Simulation summary

Compound & Space group & System & Functional & Remark & Result \\
\hline
sphalerite-type BeO with Zn occupying 25% of the cation sublattice & - & cell and ions relaxed to zero stress, single Be$_{36}$Zn$_{12}$O$_{48}$ SQS cell & r2SCAN+rVV10 & not checked against measurements & energy relative to the wurtzite phase 16.3 meV per formula unit \\
wurtzite GaN & P63mc & Be on Ga's site next to Mn on Ga's site, charge +1, spin 1, about Cs symmetry, nucleus: N with 1 Mn at 1.83 Å and 3 Ga at 2.02 to 2.04 Å, 1.83 Å from the atom with the most spin, mean of 2 alike & PBEsol on HSE06 geometries & - & isotropic ¹⁴N hyperfine coupling a -1.45 MHz; axial ¹⁴N hyperfine coupling b (A∥ = a + 2b) -1.19 MHz; quadrupole coupling eQVzz/h of ¹⁴N 0.68 MHz; net spin on the atom (in its Voronoi cell) 0.013 electrons \\